Simulation summary

[RPBE] HfTiB4 [#71]: average DOS within approximately ±0.4 eV of the Fermi level = 0.121 states/eV per atom